DFT results

Within r²SCAN, the (3 1 0) facet of DyTiSbO$_6$ (#33) is found to have a surface energy σ of 1.31 J/m^2.
The (11$\bar{2}$0) facet of Zn$_4$Te$_3$Se (#160) was studied in r²SCAN, where its surface energy σ equals 0.30 J/m^2.
Within r²SCAN, the (1 1 1) facet of CaRh$_3$C (#221) is found to have a surface energy σ of 1.73 J/m^2.
The (2 1 1) facet of Hf$_2$CuGe$_2$ (#127) was studied in r²SCAN, where its surface energy σ equals 1.39 J/m^2.
The (0 1 0) facet of BaWN$_3$ (#12) was studied in r²SCAN, where its surface energy σ equals 0.79 J/m^2.
Within r²SCAN, the (1 1 0) facet of Zn$_2$GeSiAs$_4$ (#82) is found to have a surface energy σ of 0.74 J/m^2.
The (0 1 1) facet of ZrSi$_2$O$_6$ (#15) was studied in r²SCAN, where its surface energy σ equals 1.42 J/m^2.
The (1 1 2) facet of Cs$_4$O (#141) was studied in r2SCAN+rVV10, where its surface energy σ equals 0.07 J/m^2.
The (111) surface of Cu2Te3 (Pmma) was studied in r²SCAN, where its surface energy σ equals 0.23 J/m^2.
The (100) surface of Ca6SnO8 (Fm-3m) was studied in r²SCAN, where its surface energy σ equals 0.80 J/m^2.
Within r2SCAN+rVV10, the (111) surface of K2Te (Fm-3m) is found to have a surface energy σ of 0.20 J/m^2.
Within r²SCAN, the (1 3 1) facet of Rh$_2$ZrSi (#63) is found to have a surface energy σ of 2.00 J/m^2.